Simulation summary

Crystal, Symmetry, Functional, Remark, Enthalpy of mixing ΔH_mix from the P63mc end members CdS and CdO [meV atom⁻¹]
Cd8S7O, "P3m1, trigonal", vdW-DF3-opt2, doubtful: it includes the strain energy of another functional's geometry, 18.91
Cd2SO, "Cm, monoclinic", vdW-DF-cx, doubtful: it includes the strain energy of another functional's geometry, 53.24